Simulation summary

Crystal  Symmetry  Case  Method  Remark  Result
Ag1 Au1 Ba4 O6  Cmcm  potassium incorporated on the barium sublattice, 8e site, x = 0.35, y = 0, z = 0, in the growth limit that most favours the defect  r²SCAN with HSE06 band edges  further charges may be stable  E_form at the VBM (q = 0) 0.89 eV; E_form at the VBM (q = -1) 1.11 eV
MgCdSe2  P3m1  F on Se's site, site 1b at 1/3 2/3 0.11  r²SCAN+rVV10 with HSE06 band edges  further charges may be stable  (+/-) charge transition level above the VBM 1.99 eV; (+/-) charge transition level below the CBM 0.37 eV
CdTe  F-43m  H migration by the interstitial mechanism, zinc-blende, charge -1  r2SCAN  -  E_mig for 3D diffusion 0.80 eV
Ge1 Hf1 S1(1 0 0)  P4/nmm  Ge1 Hf1 S1 termination above Ge1 Hf1 S1  r2SCAN  -  outward relaxation of surface Hf atoms relative to the slab center -0.40 Å; outward relaxation of surface Ge atoms relative to the slab center 0.24 Å; outward relaxation of surface S atoms relative to the slab center 0.03 Å
Mg1 Mn2 Se3(1 0 3)  Immm  Mg1 Mn2 Se3 termination above Mg1 Mn2 Se3, from the bulk band edges  r2SCAN  -  CBM depth below vacuum 3.06 eV
Ga5 Ni1  I4/mcm  neutral gallium vacancy, 4c site (0, 0, 0), under Ga-rich conditions  r2SCAN  -  unrelaxed formation energy E_f 0.96 eV; change in net magnetic moment 0.0 Bohr magnetons
LaDyO3  Ia-3  random alloy  r2SCAN  -  ΔHf -3.77 eV/atom
defect-spinel aluminum sulfide  -  aluminum-on-sulfur antisite defect, site multiplicity 16, Wyckoff letter h, frac. coords 0 0.02 0.41  r²SCAN with HSE06 band edges  further charges may be stable  no-phonon line energy for hole trapping by the defect in charge state +1 1.49 eV; relaxation energy for hole capture in charge state +1 0.49 eV; average vibrational quantum for hole capture by a center of charge +1 42 meV; classical energy barrier for hole capture by multiphonon emission at charge +1 0.51 eV; peak emission energy Eem for hole capture at charge +1 (if radiative) 1.00 eV; full width at half maximum of the emission band at 300 K for hole capture at charge +1 0.41 eV
manganese diselenide (MnSe2)  R-3m  -  r²SCAN+rVV10  -  monolayer total magnetic moment 3 μB per formula unit; monolayer thickness t (top to bottom atomic plane) 2.80 Å; layer strain upon isolation from the bulk -0.2 %; bulk interlayer spacing 5.94 Å; shortest distance between atoms in adjacent layers 3.74 Å
3R-tungsten diselenide  R3m  fluorine incorporated on the selenium sublattice, at (0, 0, 0.25), Wyckoff 3a  r²SCAN+rVV10 with HSE06 band edges  -  full width at half maximum of the emission band at 300 K for hole capture at charge 0 0.36 eV
elpasolite Cs2NaBiF6(1 1 1)  Fm-3m  a half-occupied layer of Na termination above CsF3, from the bulk band edges  HSE06  -  ionization potential (IP) 6.00 eV
orthorhombic perovskite bismuth indate  Pna2_1  tin incorporated on the bismuth sublattice  r²SCAN with HSE06 band edges  -  no-phonon line energy for hole trapping by the defect in charge state -1 2.15 eV; relaxation energy for hole capture in charge state -1 1.00 eV; average vibrational quantum for hole capture by a center of charge -1 45 meV; lower-bound Huang-Rhys factor for capture of a hole by the defect with charge -1 22.2; classical energy barrier for hole capture by multiphonon emission at charge -1 0.33 eV; peak emission energy Eem for hole capture at charge -1 (if radiative) 1.15 eV